Computed values

MACE-MPA-0+D3(BJ) (machine-learned potential) run on monoclinic In2GaAlAs3P [Cm, #8], +1% biaxial strain parallel to (001) finished: mean atomic volume = 25.1 Å3/atom
HSE06 run on CsCl-type ScCo finished: calculated band gap = 0.00 eV [experiment: band gap = 0 eV (CsCl type, a metal, no gap)]
DD-r²SCANH run on orthorhombic Sr2CdAsSb [Cmc2_1, #36], +1% biaxial strain parallel to (010) finished: calculated band gap = 1.12 eV
r²SCAN run on Sn2PbSi5 [P-42m], -1.5% uniaxial strain along [001] finished: average transverse strain = 0.462 %
r²SCAN run on ε1-copper germanide, +3% biaxial strain parallel to (010) finished: maximum first-shell Ge–neighbour separation r_max = 2.701 Å, ε⊥ (normal to the (010) plane) = -2.955 %
PET-MAD-S 1.6 (machine-learned potential) run on trigonal Al2BPAs2 [P3m1, #156], at 12 GPa finished: mean atomic volume = 17.0 Å3/atom
PBEsol run on tetragonal LaYNb4Ru6 [I4/mmm, #139] finished: N(E) within ~0.4 eV of EF = 0.748 states/eV per atom, Hill-averaged shear modulus GH = 61.02 GPa, VRH-averaged elastic modulus E = 163.4 GPa, highest zone-center phonon frequency of the computed cell = 245.1 cm-1, mixing enthalpy with respect to P4/mmm YNb2Ru3 and P4/mmm LaNb2Ru3 = 16.31 meV per atom, isotropic Poisson ratio (VRH) = 0.339
PBEsol run on Hf2Ge [I4/mcm], +4.5% uniaxial strain along [100] finished: dimensionless electron–phonon coupling λel-ph = 0.289, mean free path of electrons at 300 K = 8.499 nm
PBEsol run on tetragonal TaRhRu2 [I-4m2, #119] finished: bulk resistivity × MFP, directional mean = 6.900 10⁻¹⁶ Ω m², ab-plane ρ × λ = 6.581 10⁻¹⁶ Ω m², ρλ figure of merit for c-axis transport = 7.639 10⁻¹⁶ Ω m², isotropic Poisson ratio (VRH) = 0.287, longitudinal wave speed cL in a polycrystal = 5.936 km s⁻¹, polycrystalline transverse sound velocity = 3.242 km s⁻¹
r²SCAN run on Ti6RhNi [Pm-3] finished: heat of formation = -0.31 eV/atom
HSE06 run on tetragonal ZrV5Au2 [P-4m2, #115] finished: heat of formation = -0.01 eV/atom
B1WC run on LiClF [I4/mmm] finished: calculated band gap = 2.66 eV